alpha-quartz SiO$_2$ [No. 154], $\mathrm{Hf_{Si}}$-$\mathrm{Na_{i}}$ associate, overall spin moment 0 μB when the defect charge is +1, 1 μB when it is 0 / HISS (remark: one charge is never the lowest (negative U); such values missed their lab check) / optical ionization energy (vertical) for electron detrapping from charge 0 3.04 eV / vertical luminescence energy for valence-band hole capture, initial defect charge 0 5.93 eV